When CdCsAs (space group No. 12) is calculated with HSE06, the calculated minimum direct band gap is 1.208 eV.

We ran HSE06 on InPt2Zr (space group No. 225) (remark: doubtful: it includes the strain energy of another functional's geometry) and found that its formation energy per atom is -1.00 eV atom⁻¹.